Formula  Space group  System  Theory  Remark  Calculated band gap [eV]  measured
CaPt2ScTa  I-4m2, #119  -  WC  -  0.00  -
B2 CsI  -  at 1 GPa  HSE06 hybrid DFT  -  5.02  CsI (B2 (CsCl-type), Pm-3m) at ambient pressure: band gap = 6.3 eV
CdLa  Cmcm, #63  -  r2SCAN meta-GGA  -  0.00  -
ScSi4TiZr4  P4/m, #83  -  HSE06 hybrid DFT  -  0.00  -
MgNb2Ni3  P4/mmm, #123  -1.6% biaxial strain in the (001) plane  GGA-PBEsol  -  0.00  -
Cd5MgTe6  C222, #21  +1.5% shear strain between [010] and [001]  HSE06 hybrid DFT  -  1.74  -
FeGaMnNi  Imm2, #44  -  HSE06 hybrid DFT  -  0.00  -
Ga2InZr  P4/mmm, #123  -  DFT-LDA  -  0.00  -
B1 MgO  -  +2.4% biaxial strain in the (110) plane  HSE06 hybrid DFT  -  6.06  unstrained MgO (rock-salt, Fm-3m): band gap = 7.8 eV (approximate)
AgBr2K3  I4/mmm, #139  -  HSE06 hybrid DFT  -  1.96  -
CdCuGaS3  Cm, #8  -  LDA (VWN)  doubtful: the gap is so narrow that the bands may be crossed or inverted  0.10  -
Ir5Pt3  P4/mmm, #123  on the lattice of Ir5Rh3  BEEF-vdW  -  0.00  -